Computed values

- AmB4O7 (Pmn21): r²SCAN me* along a 0.83 m₀, electron effective mass along c 0.92 m₀, me* along b 1.5 m₀
- Sr2Cu3AuSb4 (P-4m2, tetragonal), 121Sb Mössbauer spectrum: r²SCAN average isomer shift relative to InSb 0.12 mm/s
- Mg2Ni2Zn (P4/mbm, tetragonal): r²SCAN Ni 3d orbital occupancy per atom 9.1, normalized first moment of the occupied Ni 3d projected density of states about EF -1.91 eV, Zn 3d orbital occupancy per atom 10, normalized first moment of the occupied Zn 3d projected density of states about EF -7.42 eV
- Ca3MgN2 (C2/m, monoclinic): r²SCAN+rVV10 reflectivity at 450 nm 26 %, reflectivity at 550 nm 22 %, reflectivity at 633 nm 17 %, reflectivity at 650 nm 17 %
- CsTbSnI6 (P312, trigonal): r²SCAN+rVV10 CBM effective mass 2.40 m₀
- monoclinic dimagnesium diborate: r²SCAN me* along b 0.40 m₀, me* (34° from [100]) 0.51 m₀, electron effective mass along a direction 34° from the reciprocal axis c* 0.60 m₀
- VMn4Ga (C2/m, monoclinic): r²SCAN largest magnetic moment from the spin density integrated over an atomic sphere 3.63 Bohr magnetons
- YTi4Co5 (P4/mmm, tetragonal): r²SCAN saturation magnetic polarisation Js 0.33 T, spin polarisation P(EF) 62 %
- C18H10ClN3O3 (P-1, triclinic): HSE06 calculated smallest direct gap 3.68 eV, bandgap calculated with spin–orbit coupling (SOC) 3.63 eV
- Na3Bi2SbS6 (C2/m, monoclinic): r²SCAN shifted to the HSE06 gap static refractive index n(0) 2.93, clamped-ion dielectric permittivity ε(∞) 8.60, refractive index at a wavelength of 589 nm 3.37, long-wavelength birefringence 0.255, birefringence (λ = 589 nm) 0.370, direct absorption onset at α = 1 μm⁻¹ 2.26 eV
- Ti2CoAg (P4/mmm, tetragonal): r²SCAN cell volume per atom 15.2 Å³/atom
- Cs2NaMoF6 (Fm-3m): r²SCAN+U EFG Vzz (Cs) 0.00 ×10²¹ V/m², EFG Vzz (Na) 0.00 ×10²¹ V/m², EFG Vzz (Mo) 0.00 ×10²¹ V/m², EFG Vzz (F) 7.71 ×10²¹ V/m², F-site field-gradient asymmetry parameter 0.00